Computed values

According to ωB97M-V/C-PCM//B3LYP-D4, the aqueous cleavage of the Al-O bond of Al(OH)2(H2O)-OSi(OH)3 (a cluster model of a silicate of Al) by two HF (reactants plus 3 explicit H2O, preformed etchant complex conc. 1 M, incoming group attaches to the metal first) (remark: this method missed its lab check; includes the metal's uptake of water; the metal may hold too few waters; forms with a further bridge, which can be much lower, were left out) has an IM3 free energy (ΔG) measured from the separate reactants at 25 °C with a new group other than water attached to the metal before bond cleavage of -74.2 kJ mol⁻¹, a relative Gibbs energy of TS4 (Al-O bond breaking, 25 °C, separated reactants set to zero) of -63.1 kJ mol⁻¹ and a free energy of the product complex with respect to the isolated reactants at 25 °C of -78.4 kJ mol⁻¹.
At the LC-ωPBE-D3(BJ)/SMD//B3LYP-D4 level, the aqueous cleavage of the Si-N bond of Si(NH2)F2-NHSiH3 (a cluster model of silicon nitride) by water (helped by H3PO4) (3 further explicit waters, etchant at 1 mol/L, associative path) (remark: this method missed its lab check) shows a G_rel of the 3rd intermediate (adduct, T = 25 °C, zero at isolated reactants) of -59.5 kJ mol⁻¹, a ΔG(INT4) vs. separated reactants (adduct, 25 °C) of -65.4 kJ mol⁻¹, a Gibbs free energy of the fifth transition state (Si–O bond cleavage) relative to the separated reactants at 25 °C of 0.7 kJ mol⁻¹, a free energy of intermediate 5 (adduct) at 25 °C with respect to the separated reactants of -34.2 kJ mol⁻¹, a Gibbs energy of the sixth transition state relative to the separated reactants (Si-O forms, 25 °C) of -1.6 kJ/mol and a ΔG(INT6) vs. separated reactants (adduct, 25 °C) of -55.7 kJ mol⁻¹.
At the ωB97M-V/SMD//B3LYP-D4 level, the aqueous cleavage of the Si-Si bond of SiHF2-SiH3 (a cluster model of silicon) by F⁻ (3 further explicit waters, etchant at 1 mol/L, associative path) (remark: this method missed its lab check) shows a Gibbs energy at 25 °C of the third reaction intermediate (bond broken, new group bonded to the center) minus that of the separated reactants of 27.4 kJ mol⁻¹ and a free energy of the product complex with respect to the isolated reactants at 25 °C of -135.8 kJ mol⁻¹.
At the PBE0-D3(BJ)/SMD//B3LYP-D4 level, the cleavage by aqueous HF2⁻ of the Si–O bond in the PSG cluster model SiF3-OPO(OH)2 (3 additional explicit water molecules, 1 M etchant, associative mechanism) (remark: this method missed its lab check) shows a G_rel of the 3rd intermediate (adduct, T = 25 °C, zero at isolated reactants) of -78.2 kJ mol⁻¹, a G_TS4 − ΣG(isolated reactants) at 25 °C (cleavage of the Si–O bond and transfer of H) of -48.0 kJ mol⁻¹, a ΔG(INT4) vs. separated reactants (adduct, 25 °C) of -76.2 kJ mol⁻¹, a Gibbs energy of the fifth transition state relative to the separated reactants (Si-F forms and H transfer, 25 °C) of -46.8 kJ/mol, a free energy of intermediate 5 (adduct) at 25 °C with respect to the separated reactants of -95.7 kJ mol⁻¹ and a Gibbs free energy of TS6 (Si-O bond cleavage) relative to the separated reactants at 25 °C of -72.9 kJ mol⁻¹.